First-principles data

formula  space group  method  formation energy from the elements [eV atom⁻¹]
Rh$_{3}$B  Imm2  r2SCAN  -0.17
Ni$_{6}$Sb$_{2}$P  P$\bar{6}$2m  r2SCAN  -0.20